- La<sub>3</sub>Ce<sub>4</sub>Th<sub>4</sub> in #139: DFT-r2SCAN volume 31.0 Å³/atom
- YHSe in #187: r2SCAN+rVV10 volume 16.5 Å³/atom
- BaLa<sub>2</sub>O<sub>4</sub> in #122: r2SCAN+rVV10 volume 16.3 Å³/atom
- Mg<sub>2</sub>Ni<sub>20</sub>B<sub>7</sub> in #225: DFT-PBEsol volume 9.6 Å³/atom
- LiSrBi in #194: r2SCAN+rVV10 volume 29.2 Å³/atom
- LiRuF<sub>6</sub> in #148: r2SCAN+rVV10 volume 11.7 Å³/atom
- BaSrMgWO<sub>6</sub> in #216: DFT-HSE06 volume 12.8 Å³/atom
- K2InAlS4 in I-4: r2SCAN+rVV10 volume 26.2 Å³/atom